First-principles data

Task: estimate the r2SCAN with HSE06 band edges result for F_{O} in orthorhombic Ti₂BaO₅ (Pnma) (4c site (0.1, 0.25, 0.92)) (remark: further charges may be stable).
Answer: emission width at 300 K (hole capture at charge 0) 0.65 eV

Q: What does r2SCAN meta-GGA give for the (101̄2) facet of hexagonal GaCuHf (P6₃/mmc) (top layer CuGa, then 2 Hf)?
A: The work function is 4.09 eV.

Task: estimate the r2SCAN meta-GGA result for the (100) facet of orthorhombic La₃SiN₄F (Pnma) (top layer NF, then 2 La, from the bulk band edges).
Answer: ionization potential 4.10 eV

Task: estimate the r2SCAN meta-GGA result for the (0001) surface of SrInSn (P63/mmc) (ending in half a plane of Sr over Sn).
Answer: tensile surface stress averaged over directions -0.3 N/m

Task: estimate the HSE06 hybrid DFT result for Cᵢ in 2H-WS₂.
Answer: zero phonon line (electron capture at charge 0) 0.81 eV, relaxation energy (electron capture at charge 0) 0.49 eV, mean phonon energy (electron capture at charge 0) 28 meV, lower bound on the Huang Rhys factor (electron capture at charge 0) 17.4 and classical barrier to nonradiative capture (electron capture at charge 0) 0.05 eV

Q: What does HSE06 hybrid DFT give for the (112) surface of Sr2ZnF6 (Cmce) (ending in SrF (out of SrF2) over F, ZnF2, F, SrF2 and F, from the bulk band edges)?
A: The ionization potential is 8.52 eV.

Task: estimate the HSE06 hybrid DFT result for Al on Zr's site next to interstitial F in monoclinic ZrO2 (P21/c) (remark: Al_Zr–F_i(0) can rearrange into a lower defect; Al_Zr–F_i can rearrange into a lower defect).
Answer: transition level above valence band (0/-2) 2.05 eV and transition level below conduction band (0/-2) 3.16 eV

Q: What does r2SCAN with HSE06 band edges give for Gaᵢ in alpha-Ga₄GeO₈ (C2/m) (remark: further charges may be stable)?
A: The zero phonon line (hole capture at charge +1) is 2.76 eV, the relaxation energy (hole capture at charge +1) is 1.20 eV, the emission peak if radiative (hole capture at charge +1) is 1.56 eV and the emission width at 300 K (hole capture at charge +1) is 0.67 eV.

Task: estimate the r2SCAN meta-GGA result for Cu in dilute solid solution in hexagonal SnRhZr (P6̄2c) (remark: it replaces Rh; with a chemical potential of -1.32 eV for the replaced atom).
Answer: heat of solution from its element 0.05 eV

Task: estimate the r2SCAN+rVV10 result for rhombohedral RhNi₂Ba₂ (R3̄m).
Answer: nearest neighbours (Ni–Rh) 2.47 Å and nearest neighbours (Ba–Ni) 2.76 Å

Task: estimate the r2SCAN+U result for the (110) facet of tetragonal CrMnGeO₆ (P4₂nm) (top layer 3 O, then Mn₂Cr₂Ge₂O₆).
Answer: calculated gap at face 0.72 eV

Q: What does r2SCAN meta-GGA give for the (001) facet of monoclinic NaH₃Se₂O₆ (P2₁/c) (top layer O, then HSe)?
A: The outer atoms move out from slab middle (O) is -0.62 Å.

Task: estimate the r2SCAN+rVV10 result for HfZrN2I2 (Pmm2).
Answer: calculated layer band gap 1.93 eV and calculated layer band gap with spin-orbit coupling 1.82 eV

Task: estimate the r2SCAN meta-GGA result for the (210) facet of tetragonal Ga₂InMg₂ (P4/mbm) (top layer a half layer of In, then Ga).
Answer: work function 3.92 eV

Q: What does CCSD(T) embedded in RPA+ give for In diffusing interstitially in wurtzite AlN (q = +1) (remark: r2SCAN's barrier changed by +0.47 eV from the smaller supercell to the larger, so it may not be converged in the cell's size; r2SCAN's value in the smaller cell, where this and the later corrections are taken, differs from the larger cell's by 0.49 eV; this method missed its lab check)?
A: The migration barrier (within the (0 0 1) plane) is 0.48 eV.

Task: estimate the r2SCAN+rVV10 with HSE06 band edges result for Cu_{Ga} in orthorhombic GaCuLa₂Se₅ (Cmc2₁) (remark: further charges may be stable).
Answer: unpaired electrons (charge -1) 1 and unpaired electrons (charge -2) 0.00